[DFT-r2SCAN] La2CuFeO6 (P21/c): maximum on-site magnetic moment = 3.49 Bohr magnetons, J_s = 0.30 T, ferromagnetic stabilization energy relative to the lowest competing magnetic order = 116 meV per magnetic atom
[r2SCAN+rVV10] monoclinic C₆H₄BO₂Br (#15): formation energy = -0.43 eV atom⁻¹
[DD-RSH-CAM with spin-orbit coupling] Ga2SnGeS6 (Fdd2): theoretical band-gap energy = 2.63 eV
[DFT-PBEsol] tetragonal ErCr₄Al₈ (#139): average volume per atom = 15.2 A^3/atom
[DFT-r2SCAN] TiIrSi (Pnma): formation energy = -1.07 eV atom⁻¹
[DFT-r2SCAN] Ti5Hg2C3 (R-3m): average volume per atom = 13.8 A^3/atom
[DFT-r2SCAN] tetragonal YPd₄Al₈ (#139): average volume per atom = 16.0 A^3/atom
[DFT-r2SCAN] tetragonal lithium calcium silicate (#121): formation energy = -2.91 eV atom⁻¹
[G0W0 with the Wannier-Mott model (from r2SCAN)] rhombohedral AlSiTe (#166) (remark: with the binding by the Wannier-Mott model): lowest G₀W₀-BSE excitation energy at Q = 0 = 2.30 eV
[r2SCAN+rVV10] rhombohedral ScInSe₂ (#166): average volume per atom = 25.0 A^3/atom
[DFT-r2SCAN] orthorhombic GdFeSb₃ (#57): total magnetic moment per atom = 0.00 μB/atom
[DFT-r2SCAN] NbSbO5 (C2/c): formation energy = -2.16 eV atom⁻¹
[DFT-r2SCAN] GdZnSn (P63/mmc): density = 8.01 g/cc, cohesive energy = 3.51 eV atom⁻¹, density of states at the Fermi level = 0.498 per eV per atom
[DFT-r2SCAN] ZnCo2O3(O2) (C2/m), no spin: average volume per atom = 10.0 A^3/atom
[DFT-r2SCAN] Li3RhAl4 (Im-3m), (100) surface: workfunction = 2.91 eV
[DFT-r2SCAN] Li2Ca2Ta3O10 (I4/mmm): formation energy = -3.04 eV atom⁻¹
[r2SCAN+rVV10] orthorhombic Li₂B₂S₅ (#63): formation energy = -0.82 eV atom⁻¹
[DFT-r2SCAN] V5SiC2 (I4/mcm): modulus of rigidity (G) = 184 GPa, elastic modulus = 446 GPa
[DFT-r2SCAN] YB2C2 (P4/mbm): formation energy = -0.53 eV atom⁻¹
[DFT-r2SCAN] orthorhombic rubidium calcium bromide (#62): formation energy = -2.22 eV atom⁻¹
[DFT-HSE06] tetragonal CuGaSnS₄ (#82): theoretical direct band gap = 2.09 eV
[DFT-r2SCAN] Y2BC2 (I4/mmm), (001) surface: surface energy = 1.70 J/m^2
[r2SCAN+rVV10] monoclinic NaNbS₆ (#9): density = 3.07 g/cc, E_compound − E_competing phases = -23 meV atom⁻¹, cohesive energy = 4.08 eV atom⁻¹
[DFT-r2SCAN] monoclinic VMn₃P₄ (#6): magnetic moment enhancement for a volume increase of 1% = 2.20 %